DFT results

Hf$_2$GeN (P6$_3$/mmc), (11-20) face, 6.4 Å film by r²SCAN (remark: doubtful) → density of states within about 0.2 eV of the Fermi energy 0.557 states/eV per atom
Au2AgZn (P4/mmm), (110) surface, 10.4 Å film by rVV10 (remark: doubtful) → E$_{vac}$ − E$_F$ 4.80 eV